| Formula | Symmetry | System | Theory | Result | experimental value |
|---|---|---|---|---|---|
| CrMn2Pd | P4/mmm | - | r²SCAN | mass per unit volume 7.66 g cm⁻³; formation energy ΔEcp relative to the most competing phases 7 meV per atom; cohesive energy per atom 3.78 eV per atom; density of states at the Fermi energy 0.37 per eV per atom | - |
| VAlO3 | R3c | - | r²SCAN+U | mass per unit volume 4.48 g cm⁻³; formation energy ΔEcp relative to the most competing phases 42 meV per atom | - |
| LaAu3Zn5 | P4mm | - | r²SCAN | mass per unit volume 10.74 g cm⁻³; formation energy ΔEcp relative to the most competing phases 65 meV per atom; cohesive energy per atom 2.80 eV per atom; density of states at the Fermi energy 0.36 per eV per atom | - |
| In5Mn7Ta8 | Pmmm | - | r²SCAN | mass per unit volume 11.66 g cm⁻³; formation energy ΔEcp relative to the most competing phases 35 meV per atom; cohesive energy per atom 4.97 eV per atom; density of states at the Fermi energy 0.34 per eV per atom | - |
| BaPd2Si2 | C2/c | no spin | r²SCAN | mass per unit volume 6.24 g cm⁻³; cohesive energy per atom 4.69 eV per atom; density of states at the Fermi energy 0.34 per eV per atom | - |
| UZnCaO5 | I4/mmm | - | r²SCAN | mass per unit volume 5.69 g cm⁻³; formation energy ΔEcp relative to the most competing phases 264 meV per atom; cohesive energy per atom 5.66 eV per atom | - |
| SrGa2S4 (strontium thiogallate) | Ama2 | - | r²SCAN | mass per unit volume 3.54 g cm⁻³; cohesive energy per atom 4.12 eV per atom | - |
| NiLa2Ba2As4 | Fd-3m | - | r²SCAN | mass per unit volume 5.39 g cm⁻³; formation energy ΔEcp relative to the most competing phases 136 meV per atom; cohesive energy per atom 4.39 eV per atom; density of states at the Fermi energy 0.41 per eV per atom | - |
| Be4N2Se | Fd-3m | - | r²SCAN | mass per unit volume 3.73 g cm⁻³; formation energy ΔEcp relative to the most competing phases 142 meV per atom; cohesive energy per atom 4.90 eV per atom | - |
| CrHo2O5 | C2/c | - | r²SCAN+U | mass per unit volume 7.05 g cm⁻³; formation energy ΔEcp relative to the most competing phases 66 meV per atom | - |
| CrSeI | P-3m1 | - | r²SCAN+rVV10 | mass per unit volume 5.51 g cm⁻³; cohesive energy per atom 3.33 eV per atom | - |
| CaC2-type barium carbide | - | - | r²SCAN+rVV10 | mass per unit volume 3.92 g cm⁻³; formation energy ΔEcp relative to the most competing phases 66 meV per atom; cohesive energy per atom 5.96 eV per atom | density = 3.895 g/cm³ (tetragonal, X-ray) |
| AlMn3C | Pm-3m | - | PBEsol | mass per unit volume 6.38 g cm⁻³; formation energy ΔEcp relative to the most competing phases -8 meV per atom; density of states at the Fermi energy 0.67 per eV per atom | - |
| VNi3O5 | C2/m | - | r²SCAN+U | mass per unit volume 5.69 g cm⁻³; formation energy ΔEcp relative to the most competing phases 26 meV per atom | - |
| SnHfCuO5 | Cc | - | r²SCAN+rVV10 | mass per unit volume 7.77 g cm⁻³; cohesive energy per atom 5.80 eV per atom | - |
| Au2GeMoO6 | P-4 | - | r²SCAN | mass per unit volume 7.79 g cm⁻³; formation energy ΔEcp relative to the most competing phases 122 meV per atom; cohesive energy per atom 4.61 eV per atom; density of states at the Fermi energy 0.14 per eV per atom | - |
| Mo4Ga2O9 | P-3c1 | - | r²SCAN+U | mass per unit volume 6.58 g cm⁻³; formation energy ΔEcp relative to the most competing phases 22 meV per atom | - |
| HfCd4Pb2O8 | I4/mmm | - | r²SCAN | mass per unit volume 8.48 g cm⁻³; formation energy ΔEcp relative to the most competing phases 188 meV per atom; cohesive energy per atom 4.18 eV per atom; density of states at the Fermi energy 0.07 per eV per atom | - |
| TiSbTe4 | P2/c | - | r²SCAN+rVV10 | mass per unit volume 6.19 g cm⁻³; formation energy ΔEcp relative to the most competing phases 57 meV per atom; cohesive energy per atom 3.37 eV per atom; density of states at the Fermi energy 0.46 per eV per atom | - |
| VNbS3 | P-3c1 | - | r²SCAN+rVV10 | mass per unit volume 4.66 g cm⁻³; cohesive energy per atom 5.55 eV per atom; density of states at the Fermi energy 0.018 per eV per atom | - |
| Cu3ScO3 | P2/c | no spin | r²SCAN | mass per unit volume 5.54 g cm⁻³; cohesive energy per atom 5.10 eV per atom | - |
| Fe3RhO6 | Cm | - | r²SCAN+U | mass per unit volume 5.43 g cm⁻³; formation energy ΔEcp relative to the most competing phases 48 meV per atom | - |
| RuW2Si3 | Pma2 | - | r²SCAN | mass per unit volume 11.32 g cm⁻³; formation energy ΔEcp relative to the most competing phases 83 meV per atom; cohesive energy per atom 6.33 eV per atom; density of states at the Fermi energy 0.27 per eV per atom | - |
| Rh3TaGe3 | P1 | - | r²SCAN | mass per unit volume 10.33 g cm⁻³; formation energy ΔEcp relative to the most competing phases 126 meV per atom; cohesive energy per atom 5.59 eV per atom; density of states at the Fermi energy 0.24 per eV per atom | - |
| WIn2SrTe6 | P-1 | - | r²SCAN | mass per unit volume 5.04 g cm⁻³; formation energy ΔEcp relative to the most competing phases 49 meV per atom; cohesive energy per atom 3.45 eV per atom; density of states at the Fermi energy 0.08 per eV per atom | - |
| GaZnYO4 | C2 | - | r²SCAN | mass per unit volume 5.60 g cm⁻³; formation energy ΔEcp relative to the most competing phases 41 meV per atom; cohesive energy per atom 5.42 eV per atom | - |
| SnPtIrSiSb | Pnma | - | r²SCAN+rVV10 | mass per unit volume 11.24 g cm⁻³; formation energy ΔEcp relative to the most competing phases 163 meV per atom; cohesive energy per atom 5.38 eV per atom; density of states at the Fermi energy 0.22 per eV per atom | - |
| MoIn2O5 | Cc | - | r²SCAN+U | mass per unit volume 6.71 g cm⁻³; formation energy ΔEcp relative to the most competing phases 69 meV per atom | - |
| BaNiN | P42/mmc | - | PBEsol | mass per unit volume 6.48 g cm⁻³; formation energy ΔEcp relative to the most competing phases 45 meV per atom; density of states at the Fermi energy 0.41 per eV per atom | - |
| MnBa2O4 | I4/mmm | - | r²SCAN+U | mass per unit volume 6.38 g cm⁻³; formation energy ΔEcp relative to the most competing phases 27 meV per atom | - |
| MoScF6 | Fm-3m | - | r²SCAN | mass per unit volume 3.17 g cm⁻³; formation energy ΔEcp relative to the most competing phases 7 meV per atom; cohesive energy per atom 5.29 eV per atom | - |
| Pd5VSe | P4/mmm | - | r²SCAN | mass per unit volume 9.83 g cm⁻³; formation energy ΔEcp relative to the most competing phases 73 meV per atom; cohesive energy per atom 4.21 eV per atom; density of states at the Fermi energy 0.47 per eV per atom | - |